r2SCAN+rVV10 gives LaBi3S6 in #26 a formation energy of -0.96 eV per atom.